Calculated properties

formula; symmetry; functional; remark; result
Sr3(SH)4S; P-3m1; r²SCAN+rVV10; -; "n-type DOS effective mass 2.2 m0; 300 K effective density of conduction-band states N_C 7.9e+19 per cm³; energy offset of the second conduction band from the first 0.52 eV; m_h* 1.6 m0; hole density-of-states effective mass 2.5 m0; effective density of states for holes at T = 300 K 9.9e+19 per cm³"
VFe2Co; Fm-3m; HSE06; -; theoretical band-gap energy 0.00 eV
RhPdZnAl; P4mm; r2SCAN; metallic, and in good metals electrons carry most of the heat; "electronic thermal conductivity from the Wiedemann–Franz law at 300 K 110 W/(m K); B/G ratio 2.51; speed of longitudinal sound waves 5.54 km s⁻¹; shear-wave speed c_s 2.82 km s⁻¹; mean sound velocity v_m 3.17 km s⁻¹; T_Debye 395 K; minimum lattice thermal conductivity 1.1 W/(m K)"
Zr3InB; Pm-3m; r2SCAN; -; "absorptive part of the interband relative permittivity at 0.5 eV 0.06; absorptive part of the interband relative permittivity at 0.75 eV 0.94; absorptive part of the interband relative permittivity at 1 eV 4.9; absorptive part of the interband relative permittivity at 1.25 eV 11; absorptive part of the interband relative permittivity at 1.5 eV 16; absorptive part of the interband relative permittivity at 2 eV 18"